First-principles data

| Formula | Space group | Functional | Result |
|---|---|---|---|
| inverse spinel MgGa$_2$O$_4$ | #74 | r2SCAN | high-frequency dielectric constant ε$_∞$ (r2SCAN) 3.58 |
| Pu2 Tl3 | #139 | r2SCAN | ΔE$_f$ -0.21 eV per atom |